Computed values

reaction Rh(acac)(cod)* → Rh(CH3C(O)CHC(CH2)O)(cod)* + H* on Rh(111) precovered with 11.4 Al per nm², 1.57 nm² cell, acac: acetylacetonate, cod: 1,5-cyclooctadiene | harmonic transition-state theory on RPBE//rev-vdW-DF2 (remark: the layer has a lower arrangement that the search missed; the surface itself rearranges; the search may have missed a lower arrangement of the layer; may be too fast, as any rise to the separated fragments isn't counted) | log10 of the probability of reaction per surface impingement from the gas at 300 °C -1.7
the reaction Ru(CH2CHCHCH2)(PhEt)* → Ru(CH2CHCHCH2)* + PhEt* on Ru(0001) precovered with 0.6 PhEt per nm², 1.59 nm² cell, PhEt: ethylbenzene | harmonic transition-state theory on RPBE//rev-vdW-DF2 (remark: may be too fast, as any rise to the separated fragments isn't counted) | log10 of the reactive sticking probability at 300 °C, assuming no blocking by the layer -1.8